First-principles data

Crystal  Space group  Theory  Remark  Heat of formation [eV/atom]
Al1 C3 Nb2 Zr1  Cm, monoclinic  rVV10  doubtful: it includes the strain energy of another functional's geometry  -0.31
N4 Nb2 Ta1 Ti1  P4mm, tetragonal  PET-OMat-S (machine-learned potential)  -  -1.17
ordered WS$_{1.4}$Se$_{0.6}$  Cm, monoclinic  PET-OMat-S+D3(BJ) (machine-learned potential)  -  -0.83
Pb5 S3 Se1 Sn1 Te2  Pm, monoclinic  PET-OMat-S (machine-learned potential)  -  -0.45
Ag2 Hg1 S4 Si1  Pmn2$_{1}$, orthorhombic  r2SCAN meta-GGA  -  -0.43
ordered Mn$_{2}$CoSi$_{0.25}$Ge$_{0.75}$  P$\bar{4}$3m, cubic  r2SCAN meta-GGA  -  -0.11
Co1 Ge2 Ni3 Si2 Y2  I2$_{1}$2$_{1}$2$_{1}$, orthorhombic  optPBE-vdW  doubtful: it includes the strain energy of another functional's geometry  -0.71
LaMoO4  I41/amd  HSE06 hybrid DFT  doubtful: it includes the strain energy of another functional's geometry  -2.67
Ge2 Nb5 Ti1  Amm2, orthorhombic  BEEF-vdW  doubtful: it includes the strain energy of another functional's geometry  -0.24
In1 Na1 S4 Zn2  Cm, monoclinic  MACE-MPA-0 (machine-learned potential)  -  -0.77
Sc1 W1  P4/nmm, tetragonal  r2SCAN meta-GGA  -  0.12
Al2 Ga5 Sb7  I$\bar{4}$m2, tetragonal  DFT-LDA  doubtful: it includes the strain energy of another functional's geometry  -0.11
Cu1 Fe2 Zr3  P4/mmm, tetragonal  GGA-PBEsol  -  -0.20
Sc3Co2Si4  C2/m  GGA-PBEsol  -  -0.87
Al8 Co1 Cu2 Ni2 Pt3  I4mm, tetragonal  GAM  doubtful: it includes the strain energy of another functional's geometry  -0.57
C1 In1 Zr6  R$\bar{3}$, rhombohedral  HSE06 hybrid DFT  doubtful: it includes the strain energy of another functional's geometry  -0.36
As1 B5 P2 Sb2  Imm2, orthorhombic  PET-OMAD-S+D3(BJ) (machine-learned potential)  -  0.04
Sc4Ta2BC3  P1  HSE06 hybrid DFT  -  -0.64
Nb1 Zn5 Zr4  P4/mmm, tetragonal  r2SCAN meta-GGA  -  -0.24
Te3 Y2  Fddd, orthorhombic  WC  doubtful: it includes the strain energy of another functional's geometry  -1.42
Ni1 Pt3  Pmmm, orthorhombic  PET-OMat-S (machine-learned potential)  -  -0.04
Bi1 Br1 Ca4 Te2  I4/mmm, tetragonal  rev-vdW-DF2  doubtful: it includes the strain energy of another functional's geometry  -1.56
Pd1 Sc1 Si1  P$\bar{6}$m2, hexagonal  r2SCAN meta-GGA  -  -0.98
Co1 Ni5 Pd2  R3m, rhombohedral  r2SCAN meta-GGA  doubtful: it includes the strain energy of another functional's geometry  0.08